Calculated properties

formula; symmetry; case; functional; remark; result
β-Si3N4(0001) with Si–H and NH densities of 6.0 and 6.0 nm⁻²; -; recoil ejection of H from the surface, PKA: H with 1 H–N bond to the surface, depth from topmost atom: 0.37 Å, E_PKA = 5.23 eV, direction: outward normal, cell: 1.50 nm², temperature: 0 K, one trajectory; r²SCAN molecular dynamics; -; "maximum restoring force on the H atom 5.35 eV/Å; outward z-displacement of H at max. force 0.44 Å; exit angle relative to the surface normal as the hydrogen breaks free 37 °; lateral translational energy of H upon detachment from the surface 0.11 eV; lattice kinetic energy as the departing H atom clears the slab 0.09 eV; max atomic displacement (slab atoms, at the time of H escape) 0.12 Å"
heavily silicon-doped BAs (F-43m, 1.1×10²¹ dopant atoms/cm³ on 3.12% of the boron sites); -; neutral dopants in a periodic supercell, undoped r2SCAN lattice parameters, without SOC; TASK on r²SCAN geometries; not checked against measurements; "doping-induced shift of the lowest level of the split conduction band edge -0.136 eV; spectral weight of the lowest level of the split conduction band edge 82 %; shift of the second-lowest split CBM level upon doping -0.071 eV; spectral weight of the second-lowest CBM-derived level 17 %"
CCHCH2CHCCHCO* → CHCCHCH2CHC* + CO* on Pt(111); -; -; rev-vdW-DF2; -; "stretched C–C distance of the dissociating bond in the transition state 2.23 Å; transition-state imaginary-mode wavenumber with immobile slab atoms, sign dropped 456 1/cm; net Bader charge of the adsorbate at the transition state -0.28 e; zero-point energy correction to the forward activation energy -0.09 eV"
a bilayer of WSiGeN4 (N-Ge-N-W-N-Si-N from the bottom) on WSi2N4 in AbBcBbA BaAcAaB stacking; -; sites lettered from the bottom, anions in capitals, strained to a common lattice; HSE06 on r²SCAN+rVV10 geometries; not checked against measurements; theoretical VBM–CBM gap 1.85 eV
amorphous Al3O3N; -; reaction Al-O + HCl → Al-Cl + H-O of one molecule with one Al-O bond, at one 1.76 Å bond picked as typical, with the attacked Al bonded to 2 O and 2 N, and the leaving O to 3 Al at angles of 93° and 137° to the bond; r²SCAN on r²SCAN+rVV10 geometries; "the same calculation in r2SCAN+rVV10 missed its lab check on reaction energies; a learned potential made the glass; other bonds change too; the search is unsure in glasses with a metal; the attacked bond doesn't fully break"; reaction energy ΔE referenced to the isolated molecule and the bare glass, negative if favorable 2.33 eV
CdF2(111); -; reaction Cd* + 2 F* + NH3(g) → Cd vacancy + CdF2(NH3)(g) at a top Cd atom (originally bonded to 7 F), 1.50 nm² cell; ωB97M-V//r²SCAN+rVV10; not checked against measurements; total reaction energy per atom removed 3.92 eV
amorphous multicomponent oxide with In, Ga and Zn cations in a mole ratio of 3:1:2; -; "O atom (bonded to 3 In and 1 Zn; 3.85 Å from the defect) at an O vacancy holding one H (charge -1; as H on metal; the missing O was bonded to 3 In and 1 Ga; nearest metals In at 2.0 Å, Ga at 2.1 Å, In at 2.2 Å, In at 2.2 Å and Zn at 3.3 Å)"; r2SCAN; "not checked against measurements; a learned potential made the glass; it may ionize in a larger cell; metals trap two of the electrons, and in HSE06 such forms are almost never as stable as charge +1; without the cell's charged background, about 0.2 eV higher per unit of positive charge; with the core hole its sign may differ"; "O 1s binding energy shift in the initial-state approximation, relative to the O mean in the pristine film -0.52 eV; O 1s BE shift (initial state only, same atom, defective minus pristine) -0.32 eV"
otherwise H-terminated Si0.25Ge0.75(001)-(2×1); -; band of the wag of BH2 bonded to two Si (one mode per cell) at the reacting site after the step B2H6(g) → BH3* + BH3(g) (at the two atoms of one dimer (bare Si and bare Si)), simulation cell of 2.5 nm²; PBEsol; "not checked against measurements; the product may have lower forms"; surface-normal component of the infrared intensity per cell 0.8 km/mol
Zn solute at the CSL-matched Cu(111)‖Ti(0001) interface; -; A = 0.66 nm² per solute, coincidence lattice of 4:3 surface meshes, azimuthal rotation 30°, Ti strained by -0.6% and -0.6%; r2SCAN; "this method missed its lab check; an idealized interface, with no sites tried inside the Ti; the conductor would break within itself first"; "free-surface minus interface segregation energy per solute atom (Rice-Wang, negative = embrittling), with the solute on the Cu fracture surface -0.24 eV; ΔW_sep per unit area, solute staying with the Cu slab on separation -0.06 J/m2"
vapor-phase ligand metathesis of RhF6 with Ga(CH3)3 giving Rh(CH3)F5 and Ga(CH3)2F; -; -; ωB97X-D3(BJ); "a species has a lower, rearranged form; a species is a high-lying quartet, not what would really form"; "ΔS of reaction at 1 bar and 298 K 42.2 J/(mol K); zero-point vibrational energy contribution to the heat of reaction 0.1 kJ mol⁻¹"
monoclinic ZrO2; P2_1/c; silver-on-zirconium substitution, μ_tot(q = +2) = 1 μB, μ_tot(q = +1) = 0 μB, q = +1 in a metastable atomic configuration; HSE06; "the same atoms are lower as another defect; such values missed their lab check"; "effective mode energy in charge state +2, one-dimensional +2/+1 configuration coordinate 34 meV; Franck–Condon shift d_FC in charge state +1, from the geometry of charge state +2 1.15 eV; Huang–Rhys factor on the q = +1 potential energy surface, starting from the q = +2 structure 26; effective mode energy in charge state +1, one-dimensional +2/+1 configuration coordinate 38 meV; free-to-bound emission linewidth at 0 K (electron capture in charge state +2) 0.55 eV"
InAlP2:C (space group P-4m2) with C substituting 1.56% of P, [C_P] = 3.4×10²⁰ cm⁻³; -; neutral dopants arranged periodically in an ordered alloy, fixed undoped r2SCAN cell, without spin-orbit interaction; LAK on r²SCAN geometries; the same calculation in HSE06 missed its lab check; "rigid-band c-axis hole optical mass of the dopant-free host at the same carrier concentration 0.749 m0; m*_opt ⊥ c (rigid-band model of the undoped host at the same hole density) 0.591 m0"
thermal ALD of Cu on Cu(111) from Cu(hfac)(vtms), then Zn(C2H5)2; -; doses: 10 Pa for 2 s then 100 Pa for 10 s, with 5 s purges, hfac: hexafluoroacetylacetonate, vtms: vinyltrimethylsilane, SiC5H12; a mean-field microkinetic model on RPBE//rev-vdW-DF2 (worse than guessing on published processes); "this model missed its lab check; a ligand's loss in the gas isn't simulated, so a lack of growth or a window may be false; the model has no sink for the precursor's carbon, so any that stays limits growth; no growth of Cu; that may be false, as this functional puts deposition too far uphill"; "net number of Cu atoms deposited per unit area per cycle at 100 °C 0.00 atoms/nm²; net number of Cu atoms deposited per unit area per cycle at 200 °C 0.00 atoms/nm²; net number of Cu atoms deposited per unit area per cycle at 300 °C 0.00 atoms/nm²; net number of Cu atoms deposited per unit area per cycle at 400 °C 0.00 atoms/nm²"
Ru(0001), with a quarter layer of O in hcp hollows (2×2); -; "Si atom (in a molecule with no bond to the surface; bonded to O and 3 C) of intact adsorbed SiMe3(OEt), coverage 0.99 per nm²"; RPBE ΔSCF on r²SCAN+rVV10 geometries; "not checked against measurements; the hole is probably overscreened in this small cell"; core-level Si 2p3/2 binding-energy shift (relative to Si bonded to O and 3 C in gaseous SiMe3(OEt), after adding the adsorbate-free surface's work function) -0.23 eV
sixfold-coordinated site on ScF3(100); -; reaction ScBr* + F* + SiBr4(g) → ScBr2* + SiFBr3(g) at a top Sc atom (originally bonded to 6 F), cell area 1.62 nm²; r²SCAN+rVV10; not checked against measurements; energy of reaction for ligand uptake -0.57 eV
α-Al2O3; R-3c; vanadium (V, which isn't a vacancy) on Al's site, net spin 0 μB at charge +2 and 1 μB at charge +1; HSE06 + one-dimensional multiphonon theory; such values missed their lab check badly, and real capture can be far faster; "hole capture cross section by direct multiphonon emission at 300 K for the defect in charge state +1 3.1e-19 cm²; hole capture cross section by direct multiphonon emission at 150 K for the defect in charge state +1 4.3e-20 cm²; hole capture cross section by direct multiphonon emission at 450 K for the defect in charge state +1 7.5e-19 cm²; nonradiative hole capture coefficient at 300 K, direct multiphonon emission, for a centre initially in charge state +1 2.5e-12 cm³/s; thermal activation energy of σ_p near 300 K, hole capture by the defect in charge state +1 0.06 eV"
m-HfO2; -; magnesium–hydrogen defect pair (Mg_Hf–H_i), μ_tot(q = -2) = 1 μB, μ_tot(q = -3) = 0 μB, q = -2 in a metastable atomic configuration; r2SCAN; "one charge is never the lowest (negative U); the pair isn't bound at some charges; one vibration describes it poorly; such values missed their lab check"; "Huang–Rhys factor on the q = -2 potential energy surface, starting from the q = -3 structure 20; effective mode energy in charge state -2, one-dimensional -2/-3 configuration coordinate 83 meV; effective mode energy in charge state -3, one-dimensional -2/-3 configuration coordinate 46 meV"
wurtzite GaN with Ca on 16.7% of the cation sites and Sn on 16.7% of the cation sites; -; stress-free, one quasi-random Ga32Ca8Sn8N48 cell, lowest unconstrained path found for polarization reversal in 48 formula units; HSE06 on r²SCAN+rVV10 geometries; -; theoretical VBM–CBM gap (at the transition state) 1.69 eV
wurtzite AlN with Si on 2.08% of the cation sites and C on 2.08% of the anion sites; -; stress-free, one quasi-random Al47SiCN47 cell, uniform polarization reversal through the layered hexagonal structure; r²SCAN+rVV10; "this method missed its lab check; real films switch at far lower fields"; "intrinsic switching field from the maximum slope of the energy path, forward 32.0 MV/cm; homogeneous-switching coercive field from the path's steepest slope, backward 32.0 MV/cm"
hydrogen-terminated germanium (111) with one Ge-H bond per top-layer atom; -; "etch step (*Ge)2Ge(OH)2 + H2O(g) + H2O(g) → (*Ge)Ge(OH)3 + *GeH + H2O(g) (H2O breaking the Ge-Ge back bond, with a second H2O as the proton's relay; once the site has reacted with 1 H2O), in-plane cell area of 1.25 nm²"; r²SCAN+rVV10; -; "Ge-O distance at the transition state (a bond that the reaction forms) 1.83 Å; O-H distance at the transition state (a bond that the reaction forms) 1.01 Å; Ge-H distance at the transition state (a bond that the reaction forms) 1.82 Å; transition-state O-H bond length, shorter of the two bonds broken 1.26 Å; O-H bond length at the saddle point, longer of two broken bonds 1.64 Å; TS bond distance of the Ge–Ge bond cleaved in the reaction 3.85 Å"
amorphous multicomponent oxide with In, Ga and Zn cations in a mole ratio of 3:1:1; -; Zn atom (bonded to 5 O at 2.03 to 2.22 Å), pristine, quenched model 6; LAK on r²SCAN geometries; "such values missed their lab check; a learned potential made the glass"; ⁶⁷Zn C_Q 16.5 MHz
OH-terminated amorphous InGaZnO4 (6.9 OH nm⁻²); -; band of the O-H stretch of hydrogen-bonded OH bonded to In and Zr (one mode per cell) at the reacting site before the step O-ZrCl3* + H2O → O-ZrCl2(OH)* + HCl (earlier: ZrCl4 binds at O-H and loses Cl as HCl), simulation cell of 1.2 nm²; r²SCAN+rVV10; "one small patch, and a learned potential made the glass; other bonds also changed, which the equation doesn't show"; "mean bond length ⟨r⟩ of the stretching bonds 1.031 Å; Cartesian force constant of the bonded pair projected onto the bond axis 22.4 eV/Å²; H···O hydrogen bond distance 1.50 Å"
SiO2 on Si(111); -; "O atom (bonded to 2 Si at 1.62 to 1.66 Å with an angle of 136°; 3.6 Å from the defect's centre; 0.5 Å into the amorphous SiO2 from the interface) at a Si dangling bond (backed by three Si, a centre of the Pb family) (charge 0; spin moment 1 μB; 1.1 Å into the Si from the interface) in a stack"; HSE06 ΔSCF; "atoms' shifts narrowly missed their lab check; one small model of the interface; the mean of any spin-split line"; O 1s BE shift vs. the same atom without the defect -0.02 eV
one Bi adatom on Si(111):Cl (one Cl on each surface Si); -; -; rev-vdW-DF2; "the same calculation in r2SCAN+rVV10 missed its lab check on metal adatoms; the adatom is metastable, as it's lower once it enters or rearranges the surface"; atomic adsorption energy with respect to the isolated atom (negative means binding) -0.183 eV